First-principles data

| Compound | Symmetry | System | Method | Calculated electronic band gap [eV] |
|---|---|---|---|---|
| trigonal MgLaCu2Ge2 | P-3m1, no. 164 | same cell size and shape as MgLaPd2Ge2 | HSE06 | 0.00 |
| rhombohedral CoZnSn2O6 | R3, no. 146 | - | BEEF-vdW | 0.00 |
| hexagonal Zn2CoSn | P63/mmc, no. 194 | - | mTASK | 0.00 |
| trigonal ordered Ga0.25Al0.75As0.75Sb0.25 | P3m1, no. 156 | (0001) in-plane biaxial strain of -1.2% | B1WC | 1.04 |